Computed values

Crystal	Space group	Method	Mean density of states in a window of roughly ±0.4 eV centred on EF [states/eV per atom]
Bi3S3Te2	I4/mmm, no. 139	rev-vdW-DF2	0.500